DFT results

formula  symmetry  system  method  remark  result  measured
SiO2  Fddd, orthorhombic  +1% isotropic strain within the (001) plane  DFT (LDA)  -  calculated band gap 5.44 eV  unstrained SiO2 (phase not stated): band gap 9.0 eV (300 K)
WC-type TaN  -  -2.4% isotropic strain within the (0001) plane  MACE-MPA-0 (machine-learned potential)  without LO-TO splitting  top optical phonon 495 cm-1  -
GeSb2Se2Te2  R-3m, rhombohedral  (0001) in-plane biaxial strain of +3%, no out-of-plane cell relaxation  DFT-PBEsol  -  density of states within about 0.2 eV of the Fermi level 0.097 states/eV per atom; energy relative to the unstrained cell 16.82 meV/atom; mean in-plane stress, positive in tension 3.277 GPa  -
Li6O2ClBr  P4/mmm, tetragonal  +1.2% [001] uniaxial strain  MACE-MPA-0 (machine-learned potential)  -  volume 12.5 Å³/atom  -
WSe3  P-42_1m, tetragonal  -0.8% isotropic strain within the (001) plane  MACE-MPA-0+D3(BJ) (machine-learned potential)  doubtful: it relaxed to a cell whose proportions differ from the given one's by over 8%  energy relative to the unstrained cell 0.401 meV/atom; mean in-plane stress, positive in tension -0.282 GPa  -
Fe3Pd  Fm-3m, cubic  -  DFT-PBE  -  net moment 2.15 μB/atom  -
VZr3C2N2  R3m, rhombohedral  -  PET-OMAD-S (machine-learned potential)  -  elastic constant C44 174.0 GPa; Poisson's ratio (Hill average) 0.241; longitudinal speed of sound in a polycrystal 7.951 km/s; transverse speed of sound in a polycrystal 4.646 km/s; elastic Debye temperature 683.3 K  -
Mg2Zn3O5  Cm  -  MACE-MPA-0 (machine-learned potential)  -  shear modulus (Hill average) 44.03 GPa; Young's modulus (Hill average) 118.1 GPa; Poisson's ratio (Hill average) 0.341; longitudinal speed of sound in a polycrystal 6.454 km/s; transverse speed of sound in a polycrystal 3.170 km/s; elastic Debye temperature 459.0 K  -
CdZnSn2O6  R3  -  DFT-PBEsol  -  elastic constant C13 92.06 GPa; elastic constant C33 179.5 GPa; elastic constant C44 27.52 GPa; Poisson's ratio (Hill average) 0.362; longitudinal speed of sound in a polycrystal 5.469 km/s; transverse speed of sound in a polycrystal 2.541 km/s  -
wurtzite GaAs  P63mc  -2.25% uniaxial strain along [11-20]  DFT (LDA)  -  mean electron mass 0.03 m_e  unstrained GaAs (cubic, F-43m): electron mass 0.067 m_e (300 K)
CuSrOTe  Cmcm, orthorhombic  -  DFT-PBEsol  without LO-TO splitting  top optical phonon 575 cm-1  -
ZnSnS2  P-6m2, hexagonal  at the lattice parameters of SnZnSe2  rev-vdW-DF2  -  mean distance to the nearest neighbour 2.496 Å; mean distance from the S site to its 3 nearest neighbours 2.496 Å  -
Zn2SnMgO4  P-42m, tetragonal  +0.8% [001] uniaxial strain  DFT-PBE  -  lattice constant a 4.843 Å; lattice constant c 4.789 Å; density 4.994 g/cm³; mean distance to the nearest neighbour 2.060 Å; shortest distance from Mg to its first shell of neighbours 2.026 Å; longest distance from Mg to its first shell of neighbours 2.026 Å  -
Be3CdO4  I-42m  -  r2SCAN+rVV10  -  bulk modulus 185 GPa  -
Sc2As2Te3  R-3m, rhombohedral  -  PBE+D3(BJ)  -  density of states within about 0.2 eV of the Fermi level 1.065 states/eV per atom  -
ZnSiAs2  I-42d  on the lattice of CdSiAs2  PET-OMat-S (machine-learned potential)  without LO-TO splitting  top optical phonon 338 cm-1  -